| crystal | case | theory | remark | reaction energy (to the product, at the best site found) [eV] |
|---|---|---|---|---|
| otherwise clean Si(001)-(2×1) with one subsurface Ge atom directly below the reaction site | reaction BH2* → BH* + H* (decomposition of an adsorbed fragment; the group's H moves to a surface Si atom that is three or more bonds from its site, and its B atom bonds to a surface Si atom that is two bonds from its site) at the two atoms of one dimer (Si-BH2 and Si-H), 2.36 nm² surface cell | r²SCAN+rVV10 | not checked against measurements; the surface rearranged as it relaxed | -0.79 |